DFT results

1. L12 CrPt3 [Pm-3m], -3% biaxial strain in the (110) plane: CHGNet 0.3.0 (machine-learned potential) energy difference ΔE with respect to the unstrained lattice 14.66 meV per atom, mean in-plane stress σ∥ (positive = tensile) -5.593 GPa
2. pyrochlore-type La₂Zr₂O₇, +2.4% biaxial strain parallel to (111), zero out-of-plane strain: r²SCAN energy difference ΔE with respect to the unstrained lattice 19.43 meV per atom, mean in-plane stress σ∥ (positive = tensile) 8.511 GPa
3. tetragonal ordered In₀.₈Ga₀.₂N [I4/m], ε = +1.6% along [100], all other strain components zero: PBEsol energy difference ΔE with respect to the unstrained lattice 2.648 meV per atom, stress along the uniaxial loading direction (positive for tension) 4.567 GPa
4. HfSSe [P63mc], +1.5% uniaxial strain along [1-100]: r2SCAN+rVV10 energy difference ΔE with respect to the unstrained lattice 2.089 meV per atom, stress along the uniaxial loading direction (positive for tension) 1.929 GPa
5. Sc2S3 [Fddd], -1.2% biaxial strain in the (001) plane: SevenNet-l3i5 (machine-learned potential) energy difference ΔE with respect to the unstrained lattice 2.173 meV per atom, mean in-plane stress σ∥ (positive = tensile) -1.373 GPa
6. rhombohedral Ge₄Si₃C [R3m], (112̄0) in-plane biaxial strain of -1.5%: PET-OMat-S (machine-learned potential) energy difference ΔE with respect to the unstrained lattice 4.972 meV per atom, mean in-plane stress σ∥ (positive = tensile) -2.755 GPa
7. tetragonal FeRh₄AuGa₂ [P4/mmm], (001) in-plane biaxial strain of -1.5%: PET-OMat-S (machine-learned potential) (remark: doubtful: it relaxed to a cell whose proportions differ from the given one's by over 8%) energy difference ΔE with respect to the unstrained lattice 1.709 meV per atom, mean in-plane stress σ∥ (positive = tensile) -1.172 GPa
8. monoclinic LaSc₃As₄Se₄ [Pm], +2.25% biaxial strain parallel to (010), zero out-of-plane strain: r²SCAN energy difference ΔE with respect to the unstrained lattice 10.14 meV per atom, mean in-plane stress σ∥ (positive = tensile) 3.207 GPa
9. trigonal Ta₃MoN₂ [P3m1], (0001) in-plane biaxial strain of +1.5%: PET-MAD-S 1.6 (machine-learned potential) energy difference ΔE with respect to the unstrained lattice 6.142 meV per atom, mean in-plane stress σ∥ (positive = tensile) 4.944 GPa
10. rhombohedral Cr₂Se₃, (0001) in-plane biaxial strain of -3%: SevenNet-l3i5 (machine-learned potential) energy difference ΔE with respect to the unstrained lattice 12.22 meV per atom, mean in-plane stress σ∥ (positive = tensile) -3.233 GPa
11. cubic GaSb [Pa3̄], (111) in-plane biaxial strain of +1.6%: PET-OMAD-S (machine-learned potential) energy difference ΔE with respect to the unstrained lattice 3.585 meV per atom, mean in-plane stress σ∥ (positive = tensile) 1.373 GPa
12. tetragonal Co₃Pd₅ [P4/mmm], +3% biaxial strain parallel to (001), zero out-of-plane strain: MEAM (force field) energy difference ΔE with respect to the unstrained lattice 37.77 meV per atom, mean in-plane stress σ∥ (positive = tensile) 13.82 GPa
13. cubic FePd₇ [Fm3̄m], (110) in-plane biaxial strain of +0.75%: LDA energy difference ΔE with respect to the unstrained lattice 1.664 meV per atom, mean in-plane stress σ∥ (positive = tensile) 2.533 GPa
14. tetragonal SrCu₂Se₄ [I4₁/a], (001) in-plane biaxial strain of +1.2%: PET-OMat-S (machine-learned potential) energy difference ΔE with respect to the unstrained lattice 1.877 meV per atom, mean in-plane stress σ∥ (positive = tensile) 1.006 GPa
15. fluorite-type AuIn₂, (110) in-plane biaxial strain of -1.5%: r²SCAN (remark: doubtful) energy difference ΔE with respect to the unstrained lattice 1.459 meV per atom
16. Ac4SiGeI4 [P2/m], -1.2% biaxial strain in the (001) plane: rev-vdW-DF2 energy difference ΔE with respect to the unstrained lattice 2.233 meV per atom, mean in-plane stress σ∥ (positive = tensile) -0.730 GPa
17. orthorhombic GeSi₅ [C222], +3% biaxial strain parallel to (001), zero out-of-plane strain: MACE-MPA-0 (machine-learned potential) energy difference ΔE with respect to the unstrained lattice 20.45 meV per atom, mean in-plane stress σ∥ (positive = tensile) 4.968 GPa
18. monoclinic Cs₃RbRhO₄ [Cm], +3.6% shear deformation between [010] and [100]: PET-OMat-S (machine-learned potential) energy difference ΔE with respect to the unstrained lattice 0.633 meV per atom, τ_shear 0.232 GPa
19. orthorhombic ordered MoIn₀.₅Ga₀.₅O₄ [Imm2], +3% shear deformation between [001] and [010]: MACE-MPA-0 (machine-learned potential) energy difference ΔE with respect to the unstrained lattice 2.777 meV per atom, τ_shear 2.494 GPa
20. trigonal MgCdZn₄O₆ [P3], (0001) in-plane biaxial strain of +3%: r²SCAN energy difference ΔE with respect to the unstrained lattice 12.50 meV per atom, mean in-plane stress σ∥ (positive = tensile) 5.203 GPa
21. Ba2TiSnS6 [P4mm], -1.6% biaxial strain in the (001) plane: SevenNet-0 (machine-learned potential) energy difference ΔE with respect to the unstrained lattice 3.669 meV per atom, mean in-plane stress σ∥ (positive = tensile) -1.387 GPa
22. hexagonal HfCo₆Ge₆ [P6/mmm], (101̄0) in-plane biaxial strain of -1.6%: PET-MAD-S 1.6 (machine-learned potential) energy difference ΔE with respect to the unstrained lattice 8.403 meV per atom, mean in-plane stress σ∥ (positive = tensile) -6.803 GPa
23. rhombohedral CuGaSi₂O₆ [R3], (0001) in-plane biaxial strain of +2%: SevenNet-l3i5 (machine-learned potential) energy difference ΔE with respect to the unstrained lattice 10.38 meV per atom, mean in-plane stress σ∥ (positive = tensile) 8.952 GPa
24. rhombohedral Pb₄GeS₂Se₃ [R3̄m], -1.5% biaxial strain parallel to (112̄0), zero out-of-plane strain: r²SCAN energy difference ΔE with respect to the unstrained lattice 5.222 meV per atom, mean in-plane stress σ∥ (positive = tensile) -2.153 GPa